Computed values

Q: What does r²SCAN+rVV10 give for the band of the Zr-O stretch of OH bonded to Zr (one mode per cell) at the reacting site after the step Zr-O-H* + Hf(NMe2)4 → Zr-O-Hf(NMe2)3* + HNMe2 (earlier: ZrCl4 binds at O-H and loses Cl as HCl, then H2O replaces the grafted group's Cl with OH, releasing HCl (three times)) on α-cristobalite SiO2(101) with a single-silanol density of 4.9 nm⁻² (slab model with a cell area of 1.6 nm²) (remark: the product may have lower forms; less sure, as it couples to atoms that were held)?
A: The assigned motion's contribution to the vibrational band is 53 %.